{"compound": "Y2FeGa8", "space_group": "P4/mmm", "system": "(100) surface, ending in Y2FeGa3 over 5 Ga and, on the other side, ending in 5 Ga over Y2FeGa3", "method": "DFT-r2SCAN", "mean surface energy [J/m²]": 1.02, "mean tensile surface stress averaged over directions [N/m]": 1.5}
{"compound": "YCuTe2", "space_group": "P3m1", "system": "interstitial Cu", "method": "DD-RSH-CAM", "transition level above valence band (+1/0) [eV]": 1.17, "transition level below conduction band (+1/0) [eV]": 0.03}